crystal & symmetry & system & theory & result \\
\hline
Sc2RuIn & P4/mmm & at 4.5 GPa & mBEEF & electronic density of states near the Fermi level (within about 0.2 eV) 0.345 states/eV per atom; avg. Fermi velocity v$_F$ 5.754 10⁵ m/s \\
Sr$_2$CaSbBr$_2$Cl & P4/mmm, No. 123 & - & DFT (r2SCAN) & unit-cell parameter a 6.306 angstrom; cell length c 6.232 angstrom; calculated density 3.566 g/cm³; average distance from each atom to its closest neighbor 3.121 angstrom \\